delta-titanium dihydride (110) surface in Fm3̄m, 7.8 Å film by r2SCAN => density of states within about 0.2 eV of the Fermi level 0.453 states/eV per atom
AuInSn in R3̄m by PBEsol => lattice constant a 4.669 Å, lattice constant c 22.88 Å, density 9.930 g/cm³, mean distance to the nearest neighbour 2.831 Å, shortest distance between two atoms 2.822 Å
Al₂InGa₃Sb₆ in Cm by PET-MAD-S 1.6+D3(BJ) (machine-learned potential) => shear modulus (Hill average) 25.90 GPa, Young's modulus (Hill average) 66.19 GPa, Poisson's ratio (Hill average) 0.278, Vickers hardness (empirical estimate) 3.911 GPa, longitudinal speed of sound in a polycrystal 4.029 km/s, transverse speed of sound in a polycrystal 2.235 km/s
SnPb₃Ge₄ in I4̄2m by r2SCAN => formation energy 0.2 eV/atom
MoSSe, two-dimensional crystal by PBEsol => ionization potential 5.6 eV
LuLaTe₆ in Amm2, two-dimensional crystal, 1 layer by PBE+D3(BJ) => mean distance to the nearest neighbour 3.113 Å, height between the outermost atoms 9.197 Å, lattice constant a 4.327 Å
h-BN-type magnesia, Va_Mg⁰, 32-atom cell, O-rich by SevenNet-0 (machine-learned potential) => formation energy 2.4 eV
FeCoNi (112̄0) surface in P3m1, 5.0 Å film by PBE => surface energy 2.3 J/m2
ordered Hf₀.₅Zr₀.₅C in R3̄m, Ge_C, 1 in 32 by PET-OMat-S (machine-learned potential) => substitution energy 2.9 eV
TiO2-II in Pbcn, (100) surface, 4.5 Å film by PBEsol => mean distance to the nearest neighbour 1.783 Å, distance between the film's outermost nuclei 4.323 Å, shortest distance between two atoms 1.771 Å
Mg2SnSiN4 in I-4, (100) surface, 11.8 Å film by PBE => surface energy 2.8 J/m2
Fe₅Co₂ in C2/m by MEAM (force field) => lowest optical phonon at the zone centre (negative if imaginary) 98.49 cm⁻¹
ordered Ga₀.₇₅Al₀.₂₅P₀.₂₅As₀.₇₅ (010) surface in Cm, 7.9 Å film by r2SCAN => ionization potential 5.4 eV
ordered Mg₀.₂Cd₀.₄Zn₀.₄Te in Cm, Va_Zn⁰ (site 1 of 2), 30-atom cell by LDA => calculated gap between filled and empty levels 0.000 eV
Sb₂SeTe₂, Te_Se⁰ in a sheet, 35-atom cell by LDA (remark: doubtful) => electron affinity 4.6 eV
ordered NiGe₀.₅Si₀.₅ (010) surface in Pmn2₁, 10.5 Å film by PBEsol => work function 4.7 eV